orthorhombic Fe₃MnB₄ (space group Pmm2, #25), Cu-for-Fe substitution (Cu_Fe) (site 3 of 3), 1-in-12 replacement / DFT-HSE06 (remark: doubtful: it includes the strain energy of another functional's geometry) / substitution energy E_sub: 1.67 eV
Ti2CoGa3 (space group P63/mmc), (10-10) surface, 8.7 Å film / HISS / DOS within ~0.2 eV of EF: 0.264 states/eV per atom / spin polarization P close to the Fermi level: 4.13 % / maximum site-projected spin moment: 1.702 Bohr magnetons
Sn2O3 (space group C2/m) / rVV10 / lattice constant a: 14.54 Å / lattice parameter b: 3.282 Å / unit-cell edge length c: 7.757 Å
orthorhombic AlPd₄Ti₃ (space group Pmma, #51) / AM05 / DOS within ~0.4 eV of EF: 1.081 states/eV per atom / spin polarization P close to the Fermi level: 1.46 % / maximum site-projected spin moment: 0.176 Bohr magnetons
tetragonal Ir₂TiScLa (space group I4̄m2, #119), Lu-for-Sc substitution (Lu_Sc), 1-in-5 replacement / DFT-HSE06 / DOS within ~0.4 eV of EF: 0.723 states/eV per atom
monoclinic Sn₇Si₅ (space group Pm, #6) / DFT-HSE06 / calculated largest eigenvalue gap in the neighborhood of the Fermi level: 0.577 eV / calculated highest occupied to lowest unoccupied eigenvalue gap: 0.577 eV
tetragonal Ir₅Mo₄Mg (space group P4/mmm, #123) / r2SCAN+rVV10 / DOS within ~0.2 eV of EF: 0.491 states/eV per atom
rhombohedral Ga₂InB₂P₅ (space group R3m, #160) / DFT-PBEsol / bulk modulus B0: 94 GPa
tetragonal In₂PtRhBa (space group P4/nmm, #129), (100) surface plane, 4.6 Å thick film / HISS+SOC (remark: doubtful: it includes the strain energy of another functional's geometry) / specific surface energy: 0.85 J/m²
tetragonal RhMo (space group P4/mmm, #123) / r2SCAN+SOC / average volume per atom: 14.5 Å^3/atom
rhombohedral InTi₃S₆ (space group R3̄, #148) / DFT-r2SCAN / heat of formation: -1.41 eV/atom
hexagonal Sn₃Ba (space group P6₃/mmc, #194), (0001) surface plane, 10.8 Å thick film / DFT-r2SCAN / specific surface energy: 0.33 J/m²
cubic Zn₄IrY (space group F4̄3m, #216), neutral Zn on the Ir site (Zn_Ir), 24-atom cell, chemical potentials of the pure elements / LAK (remark: doubtful: it includes the strain energy of another functional's geometry) / defect formation energy: 3.24 eV
monoclinic Nb₄TaSe₂S₂ (space group C2/m, #12), neutral S self-interstitial (Sᵢ), 27 atoms per supercell / DFT-r2SCAN / largest host-atom relaxation distance: 0.264 Å
orthorhombic barium peroxide (BaO₂) (space group Pnma, #62) / DFT-HSE06 / calculated band-gap energy: 4.19 eV
tetragonal Au₂MgCaBa (space group I4̄m2, #119) / HISS / DOS within ~0.4 eV of EF: 0.509 states/eV per atom